DFT results

| compound | system | theory | remark | result |
|---|---|---|---|---|
| clean C54-TiSi2(001) | surface Ti atom (bonded to 8 Si, and to Cl and W of the adsorbate; level with the adsorbate-free surface's top heavy atom; one of 2 alike) beside reacted WCl6 (split into Cl3W (on Si and Ti) and 3 × Cl (on Ti)), surface concentration Γ = 0.64 nm⁻² | PBEsol ΔSCF on r2SCAN+rVV10 geometries | its lab check passed, but had no case like this; the thin slab distorts; the surface is metastable, as it has a lower form; its calibration, in a metal, may not carry over; other products may be lower | binding energy of the Ti 2p3/2 photoemission line (zero at the Fermi level, calibrated using one measured line) 453.95 eV |
| hydroxylated (001) surface of anatase TiO2 with 4.7 terminal OH groups per nm² | Ti atom (in C9H24N3Ti; bonded to 3 N, and to O of the surface) of the adsorbed product of the step O-H* + Ti(NEtMe)4 → O-Ti(NEtMe)3* + HNEtMe, surface concentration Γ = 0.78 nm⁻² | PBEsol ΔSCF on r2SCAN+rVV10 geometries | its lab check passed, but had no case like this; the real surface's full reconstruction is left out; its calibration, in a metal, may not carry over; the product may have lower forms; less sure for a transition metal in a compound | Ti 2p3/2 core ionization energy (relative to the vacuum level of the surface with no adsorbate, calibrated using one experimental peak) 460.60 eV |